{"formula": "orthorhombic TiBi₂O₅", "sg": "Cmc2₁, #36", "xc": "HSE06", "computed minimum direct band gap [eV]": 3.90, "density [g/cm3]": 7.07, "energy above the lowest-energy combination of other phases [meV atom⁻¹]": -8}
{"formula": "trigonal La₃As₂Te", "sg": "P3̄m1, #164", "case": "(101̄2) slab", "xc": "r²SCAN", "work function Φ [eV]": 2.84}